B2 LuAu in Pm-3m was studied in GGA-PBE, where its bulk modulus equals 96 GPa.